Simulation summary

gaseous SnCpMe3, name: (cyclopentadienyl)trimethyltin by binary-encounter-Bethe (BEB) theory on G0W0 levels//ωB97X-D3(BJ) (remark: not checked against measurements) => electron-impact ionization rate coefficient (Maxwellian electrons, kT = 2 eV) 1.1e-15 m³/s, electron-impact ionization rate coefficient (Maxwellian electrons, kT = 3 eV) 7.3e-15 m³/s, electron-impact ionization rate coefficient (Maxwellian electrons, kT = 5 eV) 4.2e-14 m³/s, electron-impact ionization rate coefficient (Maxwellian electrons, kT = 10 eV) 2e-13 m³/s
gaseous ScH(iPr)2, name: hydridodiisopropylscandium by binary-encounter-Bethe (BEB) theory on Hartree-Fock orbitals with an ωB97M-V threshold (remark: not checked against measurements) => electron-impact ionization rate coefficient (Maxwellian electrons, kT = 2 eV) 1.1e-15 m³/s, electron-impact ionization rate coefficient (Maxwellian electrons, kT = 3 eV) 6.4e-15 m³/s, electron-impact ionization rate coefficient (Maxwellian electrons, kT = 5 eV) 3.4e-14 m³/s, electron-impact ionization rate coefficient (Maxwellian electrons, kT = 10 eV) 1.6e-13 m³/s
gaseous Ru(CO)3(tBu-dad), name: tricarbonyl(1,4-di-tert-butyl-1,4-diazabutadiene)ruthenium by binary-encounter-Bethe (BEB) theory on Hartree-Fock orbitals with an ωB97M-V threshold (remark: not checked against measurements) => electron-impact ionization rate coefficient (Maxwellian electrons, kT = 2 eV) 1.8e-15 m³/s, electron-impact ionization rate coefficient (Maxwellian electrons, kT = 3 eV) 9.4e-15 m³/s
gaseous BF(NH3), name: amminefluoroboron by binary-encounter-Bethe (BEB) theory on G0W0 levels//ωB97X-D3(BJ) (remark: not checked against measurements) => electron-impact ionization rate coefficient (Maxwellian electrons, kT = 2 eV) 1.7e-16 m³/s, electron-impact ionization rate coefficient (Maxwellian electrons, kT = 3 eV) 1.3e-15 m³/s, electron-impact ionization rate coefficient (Maxwellian electrons, kT = 5 eV) 8e-15 m³/s, electron-impact ionization rate coefficient (Maxwellian electrons, kT = 10 eV) 4.2e-14 m³/s